Hg3ZnS2Se2 (Pmm2) | Stillinger-Weber (force field) | volume per atom 25.2 Å³/atom